| Compound | Case | Theory | Remark | Result |
|---|---|---|---|---|
| the (33-62)[1-100] symmetric tilt grain boundary in hcp Ru | - | PBEsol | not checked against measurements | work of separation 5.66 J/m² |
| the fcc Cu(111) / 7.5 Si atoms per nm² / fcc Cu(111) junction | listed from the bottom up, close-packed rows parallel, the two leads twinned | PBEsol | the same calculation in r2SCAN missed its lab check; an idealized interface; the parted faces rebuild; a lower structure may exist | work of separation (at the weakest cut) 2.70 J/m² |
| Σ83 (735)[11-2] symmetric tilt grain boundary in bcc W | - | r²SCAN | not checked against measurements | work of separation 5.01 J/m² |
| Σ29 (520)[001] symmetric tilt grain boundary in bcc Ta | - | PBEsol | not checked against measurements; the work of separation may be too high; may not be converged | work of separation 4.01 J/m² |